Computed values

compound  symmetry  method  theoretical band gap Eg [eV]
NiCuAl  I-4m2  PBE  0.00